{"compound": "fluorinated α-Al2O3(0001) with 10.2 F/nm²", "system": "ligand transfer F* + AlCl(CH3)2 → Cl* + AlF(CH3)2, which hands Cl to a top Al atom (originally bonded to 2 O and 2 F), periodic surface cell, 1.37 nm² in area", "method": "RPBE//r2SCAN+rVV10", "remark": "r2SCAN+rVV10 missed its lab check on barriers; a higher saddle may lie on the way; a lower path may exist; the starting site has a lower form", "Ea from the adsorbed state [eV]": 0.22, "transition-state energy relative to the separated reactants [eV]": -0.54, "reverse barrier from the adsorbed products [eV]": 0.24, "overall barrier height with desorption, max(Ej − Ei) for state j after state i [eV]": 0.82}
{"compound": "Si0.5Ge0.5(100)-(2×1), with one H on each dimer atom", "system": "etch step (*Ge)SiF3 + HF(g) → *GeH + SiF4(g) (HF breaking the last Si-Ge back bond; once the site has reacted with 2 HF), at a site where one Si atom starts bonded to F at 1.58, F at 1.59, F at 1.59, Ge at 2.37 Å, 1.22 nm² cell", "method": "ωB97M-V//r2SCAN+rVV10", "remark": "r2SCAN+rVV10 missed its lab check on barriers; one random arrangement of the alloy", "Ea from the adsorbed state [eV]": 1.64, "transition-state energy relative to the separated reactants [eV]": 1.38, "reverse barrier from the adsorbed products [eV]": 2.98}
{"compound": "non-crystalline SiO2 with 4.1 surface OH groups per square nanometer", "system": "reaction O-[C3H9Si]* + Ru(acac)3 → O-Ru(acac)2* + [C3H9Si]acac (Ru(acac)3 = tris(acetylacetonato)ruthenium) at a full inhibitor layer of (dimethylamino)trimethylsilane (bound by SiMe3(NMe2) + H* → SiC3H9* + C2H7N; 2.8 per nm²), less one molecule per cell,, 1.45 nm² of surface per supercell", "method": "rev-vdW-DF2//r2SCAN+rVV10", "remark": "not checked against measurements; a higher saddle may lie on the way; crowded by its periodic images; one patch of a glass that a learned potential made; the slab has a lower form", "activation barrier relative to the adsorbed state [eV]": 3.61}
{"compound": "clean Mo(110) surface", "system": "reaction InCp → In* + C5H5* (InCp = (cyclopentadienyl)indium), 1.12 nm² of surface per supercell", "method": "r2SCAN+rVV10", "remark": "this method missed its lab check on barriers; a higher saddle may lie on the way; the adsorbed molecule has a nearly broken bond", "activation barrier relative to the adsorbed state [eV]": 0.13}
{"compound": "adsorbate-free Si(001)-(2×1)", "system": "reaction Ge2H6(g) → Ge2H5* + H* (dissociative adsorption) at neighbouring atoms of two dimers in one row (bare Si and bare Si), slab model with a 2.36 nm² lateral cell", "method": "HSE06-D3(BJ)//r2SCAN+rVV10", "remark": "r2SCAN+rVV10 missed its lab check on barriers", "Ea from the adsorbed state [eV]": 0.29, "transition-state energy relative to the separated reactants [eV]": -0.63, "reverse activation barrier Ea(rev) [eV]": 1.91, "energetic span δE, max(Ej − Ei) with state j after state i [eV]": 0.29}
{"compound": "Cl-covered Si(001)-2×1, with one P atom just under the site", "system": "reaction H2(g) + Cl* → H* + HCl(g) (exchange with a surface group; the two bonds swap partners) at a surface Si atom, 2.36 nm² cell", "method": "HSE06-D3(BJ)//r2SCAN+rVV10", "remark": "not checked against measurements; its electronic state is in doubt", "Ea from the adsorbed state [eV]": 1.96, "transition-state energy relative to the separated reactants [eV]": 1.91, "reverse barrier from the adsorbed products [eV]": 1.35}
{"compound": "non-crystalline HfO2 with 6.7 surface OH groups per square nanometer", "system": "reaction HfCpCl3 → Hf(C5H5)Cl2* + Cl* (HfCpCl3 = trichloro(cyclopentadienyl)hafnium), 1.19 nm² of surface per supercell", "method": "ωB97M-V//r2SCAN+rVV10", "remark": "r2SCAN+rVV10 missed its lab check on barriers; one patch of a glass that a learned potential made", "activation barrier relative to the adsorbed state [eV]": 0.72, "transition-state energy relative to the separated reactants [eV]": -1.85}
{"compound": "clean TiN (100) facet", "system": "reaction Si(nBu)(OH)3 → C4H11O3Si* + H* (by O-H scission, with the H going to the surface's N; Si(nBu)(OH)3 = butyltrihydroxysilane), 1.16 nm² of surface per supercell", "method": "optB88-vdW//r2SCAN+rVV10", "remark": "r2SCAN+rVV10 missed its lab check on barriers", "activation barrier relative to the adsorbed state [eV]": 0.48, "transition-state energy relative to the separated reactants [eV]": -1.43}